Calculated properties

BaMg2Ag4 in No. 139; r²SCAN; modulus of rigidity 20.9 GPa; Young's modulus 55.4 GPa; Poisson's coefficient ν 0.32; mass per unit volume 6.53 g/cm³; bulk modulus 52.2 GPa; universal anisotropy 0.42